First-principles data

Sn3Ge8C [Pm] by DFT-LDA => a 7.038 Å, lattice constant b 3.945 Å, c 9.807 Å, volumetric mass density 5.788 g/cm³, ⟨d_NN⟩ 2.333 Å, conventional unit cell angle β 90.77 °
K₂SbNbS₆ [P4/m], at a pressure of 6 GPa by GGA-PBE => a 6.644 Å, c 5.010 Å, volumetric mass density 3.643 g/cm³, ⟨d_NN⟩ 2.542 Å, ⟨d⟩ from the Sb site to its 6 NNs 2.512 Å
ScGaN2 [R-3m] by GGA-PBEsol => a 3.105 Å, c 14.75 Å, volumetric mass density 5.771 g/cm³, ⟨d_NN⟩ 2.161 Å
NiAgCu₂ [P2], (001) biaxial strain, ε = +3% by GGA-PBEsol => a 4.586 Å, lattice constant b 5.439 Å, c 4.396 Å, volumetric mass density 9.437 g/cm³, ⟨d_NN⟩ 2.575 Å, minimum distance from Cu to its nearest neighbors 2.557 Å
Mo2Ti2Si3Ge [Pm], -0.5% biaxial strain in the (001) plane by GGA-PBEsol => a 5.083 Å, lattice constant b 2.936 Å, c 7.900 Å, volumetric mass density 6.260 g/cm³, ⟨d_NN⟩ 2.566 Å, minimum distance from Ge to its nearest neighbors 2.596 Å
SrCo₂Re₂O₇ [R32] by PBE+U => a 5.539 Å, c 26.76 Å
IrCo₂Ni [Pmmm] by GGA-PBE (remark: not the ground state) => a 2.584 Å, lattice constant b 3.606 Å, c 5.116 Å, volumetric mass density 12.85 g/cm³, ⟨d_NN⟩ 2.502 Å, minimum distance from Ni to its nearest neighbors 2.535 Å
Hg₆ZnS₇ [I4̄m2], at a pressure of 1 GPa by DFT-LDA => a 4.036 Å, c 40.46 Å, volumetric mass density 7.527 g/cm³, ⟨d_NN⟩ 2.470 Å, minimum distance from Zn to its nearest neighbors 2.328 Å, distance from Zn to its farthest first-shell neighbor 2.328 Å